## wurtzite zinc monoxide [P63mc, no. 186], pair made of a Na dopant on a Zn site and interstitial Li, most favourable atomic arrangement for each defect charge
DD-r²SCAN results
remark: not checked against measurements
relaxation volume of the defect with charge 0: 8.7 Å^3
slope of the defect formation energy versus biaxial strain in the (001) plane (tensile positive) for charge state 0: -80 meV/%
strain coefficient of the formation energy for uniaxial stress along [100], tension positive, charge state q = 0: -22 meV/%